Computed values

Q: What does GGA-PBEsol give for GeMoSi<sub>3</sub>W (space group No. 38)?
A: The lattice parameter along the a axis is 4.562 angstrom, the b-axis length is 4.562 angstrom, the c is 7.911 angstrom, the density is 8.809 g/cm3 and the average nearest-neighbor distance is 2.604 angstrom.

Q: What does GGA-PBEsol give for rutile O<sub>2</sub>V (space group No. 136) (ε<sub>biax</sub> = +0.75% in the (110) plane)?
A: The lattice parameter along the a axis is 4.551 angstrom, the c is 2.828 angstrom, the density is 4.704 g/cm3, the average nearest-neighbor distance is 1.914 angstrom, the minimum first-shell distance around V is 1.909 angstrom and the longest center-to-vertex distance in the V coordination polyhedron is 1.938 angstrom.
When unstrained O2V (rutile, P42/mnm) is measured, a = 4.54 Å (X-ray diffraction). When unstrained O2V (tetragonal, P42/mnm) is measured, the density is 4.65 g/cm³ (theoretical density).